DD-RSH-CAM gives the Ag_i defect in B4C in Cm, monoclinic (remark: a lower state may be missing; less sure for a partly filled d or f shell; the guest may have taken a host atom's site; this method missed its lab check) a (-/3-) CTL above the VBM of 3.30 eV and a (-/3-) CTL below the CBM of 0.72 eV.
r2SCAN on r2SCAN+rVV10 geometries gives the reaction Ge-O + HBr → Ge-Br + H-O of one molecule with one Ge-O bond in amorphous GeO2 network (one representative site, d(Ge–O) = 1.75 Å, ∠Ge–O–Ge = 135°, attacked Ge bound to 4 O, leaving O to 2 Ge) (remark: the same calculation in r2SCAN+rVV10 missed its lab check on reaction energies; a learned potential made the glass; the attacked bond doesn't fully break) an E(product) − E(empty glass) − E(free molecule) of 0.53 eV.
HSE06 gives the (V_O + Zn_Ga) complex in ZnGaInO4 in P2/m, monoclinic (Ga and Zn ordered in rows, charge 0, spin 1/2, on the O site with 2 Ga and 2 Zn at a mean 1.99 Å, about Cs symmetry, nucleus: O with 1 Zn at 1.97 Å and 3 In at 2.17 to 2.18 Å, 1.97 Å from the atom with the most spin, mean of 2 alike) (remark: this charge is never the stable one) an isotropic ¹⁷O hyperfine constant A_iso of -47.3 MHz, an anisotropic part b of the ¹⁷O hyperfine interaction (A∥ = a_iso + 2b) of -4.84 MHz, an e²qQ/h for ¹⁷O of -1.04 MHz, an EFG asymmetry parameter η of 0.42, an integrated spin magnetization in the atom's Voronoi volume of 0.038 electrons and a site-projected net spin of s character (PAW sphere) of 0.005 electrons.
r2SCAN ΔSCF on r2SCAN+rVV10 geometries predicts that a surface Zn atom (bonded to 3 O, and to I of the adsorbate; 1.4 Å below the adsorbate-free surface's top heavy atom) beside the adsorbed product of the step O-H* + SnI4 → O-SnI3* + HI on hydroxylated wz-ZnO(0001) (5.6 μ-OH nm⁻²) (0.92 nm⁻² coverage) (remark: its lab check passed, but had no case like this; the slab has an unscreened polarization field; the slab's own field lowers the top's lines by roughly 0.2 eV against the substrate's; its calibration, in a metal, may not carry over; the product may have lower forms) has a Zn 2p3/2 binding energy (referenced to the vacuum level of the adsorbate-free surface, calibrated to one measured line) of 1024.36 eV.
CCSD(T)//ωB97X-D3(BJ) predicts that the gas-phase dissociative ionization e⁻ + CuH(vtms) → CuH⁺ + SiMe3(vinyl) + 2 e⁻ (vtms: vinyltrimethylsilane) (remark: not checked against measurements) has an Eth (thermochemical, 0 K) of 10.89 eV.
HSE06 gives Mg on Hf's site next to interstitial H in HfZrO4 in Pc (polar orthorhombic phase, Hf and Zr in alternate (001) planes, charge 0, spin 1/2, about C1 symmetry, nucleus: O with 1 Hf at 2.00 Å, 1 Zr at 2.10 Å and 1 Mg at 2.13 Å, 2.65 Å from the atom with the most spin) (remark: this charge is never the stable one) a p-orbital spin population in the atom's PAW sphere of 0.039 electrons.
TASK gives a near-interfacial V_Ge center in a GeO2-on-Ge(001) stack (0.9 Å into the Ge from interface 1, at a site bonded to 2 Ge + 2 O) (remark: one site in one model; one charge is only metastable; the defect moves or rebonds away from this site; includes a wider rearrangement of the stack; not converged with the cell's size; the same calculation in HSE06 missed its lab check) a defect level (-2/-4) above EV of germanium of 0.98 eV and a defect level (-3/-4) above EV of germanium of 1.02 eV.
DD-RSH-CAM gives Si on O's site in cubic La2O3 in Ia-3 (remark: r2SCAN misplaces the host's 4f levels; an unsure finite-size correction; the host's gap may be too wide) a (6+/5+) CTL above the VBM of 3.26 eV and a (6+/5+) CTL below the CBM of 2.96 eV.
PBEsol on HSE06 geometries predicts that an O vacancy (charge 0; 2.8 Å into the amorphous ZrO2 from the interface; nearest its centre are O at 1.5 Å, O at 1.6 Å and Zr at 1.6 Å) in a stack of amorphous SiO2 capped with amorphous ZrO2 (remark: atoms' shifts narrowly missed their lab check; one small model of the interface; includes a wider rearrangement of the stack; atoms move off their sites) has a defect-induced initial-state O 1s core-level shift for one atom 3.2 Å from the defect center of 0.41 eV, a defect-induced initial-state O 1s core-level shift for one atom 3.3 Å from the defect center of 0.45 eV, a defect-induced initial-state O 1s core-level shift for one atom 3.4 Å from the defect center of -0.11 eV, a defect-induced initial-state Zr 3d binding-energy shift for one atom 3.5 Å from the defect center (lower-valued of 2 site types at that distance) of -0.08 eV and an initial-state contribution to the defect-induced Zr 3d binding-energy shift ΔEB of an individual atom 3.5 Å from the defect center (algebraically higher of 2 distinct shifts at that distance) of 0.20 eV.
r2SCAN on HSE06 geometries gives the (S_As + Ga_As) complex in zincblende GaAs in F-43m, cubic (charge 0, spin 1/2, about C1 symmetry, nucleus: Ga with 1 Ga at 2.37 Å and 3 As at 2.46 to 2.47 Å, 2.37 Å from the atom with the most spin) (remark: sensitive to the k-mesh) an integrated spin magnetization in the atom's Voronoi volume of 0.002 electrons.
DD-r2SCAN gives Ge on Zr's site next to Ge on Zr's site in monoclinic ZrO2 in P21/c (in its lowest form at each charge) (remark: not checked against measurements) a defect relaxation volume for q = 0 of -3.9 Å3, a dE_f/dε for biaxial strain in the (001) plane, tension positive, q = 0 of 361 meV/% and a slope of defect formation energy vs. axial tensile strain, uniaxial stress in the [100] direction, q = 0 of 45 meV/%.
HSE06 gives a V_N–F complex near the pseudomorphic Al0.25Ga0.75N/GaN(0001) interface (1.0 Å into the Al0.25Ga0.75N from interface 1, the Ga face, (0001), of GaN against Al0.25Ga0.75N) (remark: one site in one model; this method missed its lab check) a +2/0 trap level above the GaN valence band edge of 2.74 eV.
r2SCAN with HSE06 band edges predicts that the Y_W defect in WO3 in P21/c, monoclinic (remark: a further charge may be stable) has a most positive stable charge state of -1 e and a lowest stable charge state q of -3 e.
HISS gives the Pt_Ti defect in rutile TiO2 in P42/mnm, tetragonal (N↑ − N↓ equivalent to 0 μB at q = 0 and 1 μB at q = -1) (remark: depends on the cell's size; the host also self-traps holes; such values missed their lab check) a free-to-bound emission linewidth at 0 K (hole capture in charge state -1) of 0.71 eV.
RPBE ΔSCF on r2SCAN+rVV10 geometries predicts that an O atom (bonded to 3 Ir of the surface) of the adsorbed product of the step OH* → O* + H* (earlier: OH is adsorbed alone) on clean Ir(111) (0.98 nm⁻² coverage) (remark: not checked against measurements; the product may have lower forms) has an EB(O 1s) + Φ(adsorbate-free surface) − EB(O 1s of O bonded to 2 H in gas-phase H2O) of -4.27 eV.
r2SCAN predicts that one impact of a neutral 50 eV Ar atom on Mo(110) surface with θ_O = 0.5 ML in threefold hollow sites and (2×1) order (incident at 75° from the normal, on a line that passes 1.77 Å from O 1.1 Å above the top and 0.94 Å from O 1.1 Å above the top, slab at 0 K) (remark: not checked against measurements; one trajectory, not a mean) has a net energy change of the relaxed slab plus any departed species at rest, relative to the pristine slab and the free projectile of 0.43 eV.